Sr2ZnBiN (P21/m), 600 K
functional: r2SCAN+rVV10
median heat-carrier MFP: 17 nm
v_median of heat-carrying phonons: 2.0 km s⁻¹
κ-weighted median phonon relaxation time: 7.2 ps

TlTbS2 (R-3m), 300 K
functional: r2SCAN+rVV10
median heat-carrier MFP: 12 nm
v_median of heat-carrying phonons: 1.9 km s⁻¹
κ-weighted median phonon relaxation time: 6.2 ps

Cd5OS4 (I-4m2), at 300 K
functional: r2SCAN
median heat-carrier MFP: 68 nm
v_median of heat-carrying phonons: 1.8 km s⁻¹
κ-weighted median phonon relaxation time: 35 ps

Ga2TeSe4 (I4/m), 300 K
functional: r2SCAN+rVV10
median heat-carrier MFP: 52 nm
v_median of heat-carrying phonons: 1.9 km s⁻¹
κ-weighted median phonon relaxation time: 26 ps